Computed values

- La3Ga2P (Cmmm): SCAN volume 29 Å3/atom
- filled skutterudite CaFe4As12, spin polarization neglected: r2SCAN meta-GGA calculated band gap 0.0 eV
- Co2FeSbO6 (R3, rhombohedral): r2SCAN+U formation energy -1.5 eV atom⁻¹
- Sm16AsS15 (P4/mmm, tetragonal): r2SCAN meta-GGA formation energy -2.3 eV atom⁻¹
- Cu2HgSe2 (P21/c, monoclinic): r2SCAN+rVV10 volume 21 Å3/atom
- MoP2S2 (P63/mmc, hexagonal), (0001) surface plane: r2SCAN+rVV10 γ_surf 0.2 J m⁻²
- MnFe2IrB2 (I41md, tetragonal): r2SCAN meta-GGA volumetric mass density 10.38 g/cm³, energy above the convex hull of competing phases 59 meV per atom, E_coh per atom 5.63 eV atom⁻¹, D(E_F) 0.37 per eV per atom
- AlSi3C3N (P3m1, trigonal): r2SCAN meta-GGA volume 10 Å3/atom